Computed values

We ran PBE on monoclinic CoFeB2 (No. 9) and found that its calculated density is 7.229 g/cm^3, its mean NN distance is 1.963 Å, its length of lattice vector a is 6.111 Å, its b-axis lattice constant is 10.43 Å, its lattice constant c is 4.980 Å and its cell angle beta (conventional cell) is 127.8 degrees.
We ran PBEsol on KPbAs (P42/mmc) and found that its calculated density is 5.151 g/cm^3, its mean NN distance is 2.963 Å, its length of lattice vector a is 5.687 Å, its lattice constant c is 6.404 Å and its average of the 2 shortest interatomic distances from the K site is 2.843 Å.